DFT results

At the r2SCAN+rVV10 level, the reaction Si-H + H2S → Si-SH + H2 of one molecule with one Si-H bond in a-SiC:H (42 at.% H, Si40C44H60) (at one 1.49 Å bond picked as typical, with the attacked Si bonded to 2 H and 2 C, and the leaving H to 1 Si, before the molecule comes) (remark: the glass is a bond-switching model) shows a Bader charge of the attacked Si of 2.69 e and a Bader charge of the leaving H of -0.68 e. According to r2SCAN+rVV10, the reaction Si-O + NH3 → Si-NH2 + H-O of one molecule with one Si-O bond in La2Si2O7 with an amorphous structure (at one 1.64 Å bond picked for a low product, with the attacked Si bonded to 4 O, and the leaving O to 1 Si and 2 La at angles of 86° and 165° to the bond, at the transition state) (remark: a learned potential made the glass; other bonds change too) has a Bader charge of the attacked Si of 3.16 e, a Bader charge of the leaving O of -1.29 e, a Bader charge of the molecule's N of -1.49 e and a Bader charge of the transferred H of 0.47 e. According to r2SCAN+rVV10, the reaction Si-CH3 + CH3OH → Si-OCH3 + CH4 of one molecule with one Si-CH3 bond in organosilicate glass (SiCOH) in porous form (methyl:Si = 2:3, cell formula Si27C18O45H54) (TS structure, single representative site, starting from Si-C length 1.84 Å, attacked Si coordination 3 O + 1 C, leaving C coordination 3 H + 1 Si, angles at C of 109, 111 and 112 deg to the bond) (remark: the glass is a bond-switching model) has a Bader charge of the attacked Si of 3.19 e, a Bader charge of the leaving C of -0.61 e, a Bader charge of the molecule's O of -1.30 e and a Bader charge of the transferred H of 0.52 e. According to r2SCAN+rVV10, the reaction Si-O + CH3OH → Si-OCH3 + H-O of one molecule with one Si-O bond in B- and P-doped silica glass with B:P:Si = 3:2:14 (simulated as Si28B6P4O75) (at one 1.64 Å bond picked for a low product, with the attacked Si bonded to 4 O, and the leaving O to 1 P and 1 Si at an angle of 137° to the bond, at the transition state) (remark: the glass is a bond-switching model) has a Bader charge of the attacked Si of 3.26 e, a Bader charge of the leaving O of -1.52 e, a Bader charge of the molecule's O of -1.34 e and a Bader charge of the transferred H of 0.68 e. At the r2SCAN+rVV10 level, the reaction Si-CH3 + HBr → Si-Br + CH4 of one molecule with one Si-CH3 bond in methylated silica glass (SiCOH) with equal numbers of methyl groups and Si atoms (simulation cell Si22C22O33H66) (at one 1.84 Å bond picked as typical, with the attacked Si bonded to O at 1.63, O at 1.63, O at 1.63 and C at 1.84 Å, and the leaving C to 3 H and 1 Si at angles of 111°, 111° and 111° to the bond, with the molecule beside it, before it reacts) (remark: the glass is a bond-switching model) shows a Bader charge of the attacked Si of 3.16 e, a Bader charge of the leaving C of -0.74 e, a Bader charge of the molecule's Br of -0.26 e and a Bader charge of the transferred H of 0.25 e. At the r2SCAN+rVV10 level, the reaction Si-O + HCl → Si-Cl + H-O of one molecule with one Si-O bond in Al2SiO5 with an amorphous structure (at one 1.6 Å bond picked for a low transition state, with the attacked Si bonded to 4 O, and the leaving O to 1 Si and 1 Al at an angle of 115° to the bond, before the molecule comes) (remark: a learned potential made the glass) shows a Bader charge of the attacked Si of 3.24 e and a Bader charge of the leaving O of -1.62 e. According to r2SCAN+rVV10, the reaction Si-O + H2S → Si-SH + H-O of one molecule with one Si-O bond in hybrid organosilica glass (SiCOH) with CH2 substituted for one in four bridging oxygens (simulation cell Si32C16O48H32) (product state for one representative 1.62 Å bond, attacked Si coordinated to 3 O and 1 C, leaving O coordinated to 2 Si at 133° to that bond) (remark: the glass is a bond-switching model; the attacked bond doesn't fully break) has a Bader charge of the attacked Si of 3.03 e, a Bader charge of the leaving O of -1.53 e, a Bader charge of the molecule's S of -0.61 e and a Bader charge of the transferred H of 0.67 e.